{"compound": "Mg2ZnS2Se (110)", "space_group": "Cmc2_1, no. 36", "system": "6.0 Å slab", "method": "r2SCAN", "EA [eV]": 3.0}
{"compound": "Fr2KRuF6", "space_group": "Fm-3m", "system": "neutral Fr vacancy, 30-atom cell", "method": "PBEsol", "electronic DOS in a window of about ±0.4 eV centered on the Fermi energy [states/eV per atom]": 0.446, "DOS spin polarization near E_F [%]": -94.59, "net μ_spin per cell [μ_B]": 4, "largest local magnetic moment (spin contribution) [μ_B]": 0.920}
{"compound": "LiPF6 (110)", "space_group": "Fm-3m, no. 225", "system": "12.9 Å slab", "method": "HISS", "EA [eV]": 1.3}
{"compound": "Sn4GeTe5", "space_group": "I4", "system": "(100) surface, 14.7 Å film", "method": "LDA", "calculated bandgap [eV]": 0.6}
{"compound": "BaRh2B2", "space_group": "I4/mmm, no. 139", "method": "rev-vdW-DF2", "calculated bandgap [eV]": 0.0}
{"compound": "KAg3ZrSe4", "space_group": "P-43m, no. 215", "method": "B3LYP", "calculated bandgap [eV]": 2.3}
{"compound": "SnTiO3 (010)", "space_group": "P2_1/m, no. 11", "system": "7.5 Å slab", "method": "r2SCAN+rVV10", "EA [eV]": 3.3}
{"compound": "KNi2TeSe", "space_group": "Cmcm, no. 63", "method": "PBEsol", "cell volume per atom [Å^3/atom]": 21}
{"compound": "SrRuSi3", "space_group": "I4mm, no. 107", "system": "neutral Si on the Ru site (Si_Ru), 25-atom supercell, referenced to the pure elements", "method": "AM05", "remark": "doubtful: it includes the strain energy of another functional's geometry", "ΔE_f [eV]": 0.8}
{"compound": "TiSe2", "space_group": "R-3m", "system": "sheet, 3 layers", "method": "optB88-vdW", "cleavage energy [J m-2]": 0.3}
{"compound": "ScAsTe (010)", "space_group": "Pnma, no. 62", "system": "7.8 Å slab", "method": "PBEsol", "γ_surf [J m-2]": 1.0}
{"compound": "SrSbO2Cl (010)", "space_group": "P2_1/m, no. 11", "system": "12.5 Å slab", "method": "HISS", "calculated minimum direct energy gap [eV]": 4.825}
{"compound": "YFeC", "space_group": "P4_2/mmc, no. 131", "system": "neutral C vacancy (V_C), supercell of 24 atoms", "method": "r2SCAN", "average outward displacement of the defect's nearest neighbors [angstrom]": -0.071, "largest host-atom relaxation distance [angstrom]": 0.071}
{"compound": "Al8P5As3", "space_group": "Cm, no. 8", "method": "GFN1-xTB (tight binding)", "bulk modulus K [GPa]": 69}
{"compound": "InGaAl2N4", "space_group": "I-42m", "system": "neutral Ga-on-Al antisite, 32-atom cell", "method": "PBEsol", "calculated largest gap near E_F [eV]": 1.799, "calculated energy separation between the highest filled and lowest empty states [eV]": 1.799}
{"compound": "HfNb2Sb", "space_group": "Cmcm, no. 63", "method": "r2SCAN", "formation enthalpy [eV per atom]": -0.3}